Crystal; Symmetry; System; Method; Result
Ca4AuZn; P4/mmm; -; HSE06; density of states N(E) averaged over approximately EF ± 0.4 eV 0.649 states/eV per atom
Ti2PS2; R-3m; vanadium incorporated on the titanium sublattice, site fraction 1/14; r2SCAN; "density of states N(E) averaged over approximately EF ± 0.4 eV 0.428 states/eV per atom; degree of spin polarisation around EF 5.21 %; M_tot per cell 2.162 Bohr magnetons; maximum site-projected spin moment 1.748 Bohr magnetons"